C16H12N2S2 (space group P21/m)
functional: r2SCAN+rVV10
elastic constant C11: 27.7 GPa
elastic constant C12: 6.8 GPa
elastic constant C13: 18.6 GPa
elastic constant C22: 33.7 GPa
elastic constant C23: 6.4 GPa
elastic constant C33: 21.8 GPa

KSn3As3 (space group Pnma)
functional: r2SCAN+rVV10
distance to the convex hull: 0.0 meV/atom
cohesive energy: 3.25 eV per atom
density: 5.08 g cm⁻³
formation energy with SOC: -0.319 eV per atom

ordered Ba₀.₅Ca₀.₅Au₂ (space group P6/mmm)
functional: r2SCAN
ΔH_f: -0.8 eV per atom

Tl₂BaThS₄ (space group P2/m)
functional: r2SCAN+rVV10
energy offset between the first and second valence bands: 0.84 eV